DFT results

ordered Hf0.5Zr0.5O2 [Pc], sulfur dopant on an oxygen site, polar orthorhombic phase, Hf and Zr in alternate (001) planes, charge +3, spin 1/2, on the O site with 2 Hf and 1 Zr at a mean 2.11 Å, about C1 symmetry, nucleus: O with 1 S at 1.64 Å, 2 Hf at 2.22 to 2.31 Å and 1 Zr at 2.53 Å, 1.64 Å from the atom with the most spin
functional: HSE
remark: this charge is never the stable one
net p spin on the atom (in its PAW sphere): 0.032 electrons

beta-Si3N4, silver dopant on a silicon site, charge 0, spin 3/2, about Cs symmetry, nucleus: N with 2 Si at 1.67 to 1.68 Å and 1 Ag at 2.01 Å, 3.35 Å from the atom with the most spin, mean of 2 alike
functional: HSE
net p spin on the atom (in its PAW sphere): 0.209 electrons